rev-vdW-DF2 run on HCO(ads) → CH(ads) + O(ads) on Ti5Si3(0001) with mixed Si/Ti termination (remark: the program warned about an electronic state) finished: C-O separation at the saddle point for the dissociating bond = 1.84 Å, magnitude of the imaginary frequency at the transition state in the rigid-slab approximation = 432 cm⁻¹, net Bader charge of the adsorbate at the transition state = -2.00 e, ZPVE correction to the forward barrier height = -0.06 eV
rev-vdW-DF2 run on conversion of surface-bound HCHO to surface-bound CH2 and one O adatom on Mo(110) with acac preadsorbed at an areal density of 2.3 nm⁻², 1.75 nm² cell, acac: acetylacetonate (remark: the layer has a lower arrangement that the search missed) finished: C-O separation at the saddle point for the dissociating bond = 1.92 Å, magnitude of the imaginary frequency at the transition state in the rigid-slab approximation = 483 cm⁻¹, net Bader charge of the adsorbate at the transition state = -1.30 e, ZPVE correction to the forward barrier height = -0.07 eV